Computed values

[r2SCAN on HSE06 geometries] AlN, H-Zn pair (H_i–Zn_Al), charge +1, spin 1/2, about Cs symmetry, nucleus: Al with 4 N at 1.87 to 1.90 Å, 1.9 Å from the atom with the most spin, mean of 2 alike (remark: the isotropic part lacks core polarization): ²⁷Al isotropic hyperfine coupling constant = -19.3 MHz, ²⁷Al dipolar hyperfine coupling b (A∥ = a_iso + 2b) = 0.54 MHz
[PBEsol on HSE06 geometries] alpha-Al2O3 (R-3c, #167), Re atom occupying an Al lattice site (ReAl), charge +2, spin 1, about C1 symmetry, nucleus: Al with 6 O at 1.84 to 1.96 Å, 3.33 Å from the atom with the most spin, the higher in axial coupling's size of 2 such (remark: the isotropic part lacks core polarization): ²⁷Al isotropic hyperfine coupling constant = 11.4 MHz, ²⁷Al dipolar hyperfine coupling b (A∥ = a_iso + 2b) = 1.21 MHz